a rearranged form of bare monoclinic HfO2(001), after adsorbing 8.5 HBr per nm², 1.05 nm² cell | r2SCAN+rVV10 (remark: a rebuilt layer, which a real surface needn't reach) | mean Bader charge per added hydrogen atom bonded to 1 O 0.62 e | mean H-O bond length for added hydrogen bonded to 1 O 0.975 Å